Calculated properties

Q: What does rev-vdW-DF2 give for CHCHCCHC* → CHCCHC* + CH* on Ni(111) (remark: the barrier may be too low, as DFT didn't follow the whole path)?
A: The C–C distance at the transition state (breaking bond) is 2.02 Å, the absolute value of the transition-state imaginary frequency, frozen slab is 178 cm-1, the Bader charge on the adsorbate in the transition state (net) is -1.17 e and the E_ZPE(TS) − E_ZPE(IS) is -0.08 eV.

Q: What does rev-vdW-DF2 give for the reaction CCHCHCCHCC* → CCHCHC* + CHCC* on Mo(110)?
A: The C–C distance at the transition state (breaking bond) is 2.06 Å, the absolute value of the transition-state imaginary frequency, frozen slab is 209 cm-1, the Bader charge on the adsorbate in the transition state (net) is -3.26 e and the E_ZPE(TS) − E_ZPE(IS) is -0.12 eV.

Task: estimate the rev-vdW-DF2 result for CHC(CH)CH(ads) → CHCCH(ads) + CH(ads) on hexagonal MoSi₂(101̄1) (Si termination) (remark: the surface itself rearranges).
Answer: C–C distance at the transition state (breaking bond) 2.13 Å, absolute value of the transition-state imaginary frequency, frozen slab 375 cm-1, Bader charge on the adsorbate in the transition state (net) -3.02 e and E_ZPE(TS) − E_ZPE(IS) -0.12 eV

Task: estimate the rev-vdW-DF2 result for the scission of chain-like *C6 into *CCCCC and *C on the (0001) facet of Ru (chain-C6: a chain of bare carbon atoms).
Answer: C–C distance at the transition state (breaking bond) 2.00 Å, absolute value of the transition-state imaginary frequency, frozen slab 426 cm-1, Bader charge on the adsorbate in the transition state (net) -1.71 e and E_ZPE(TS) − E_ZPE(IS) -0.05 eV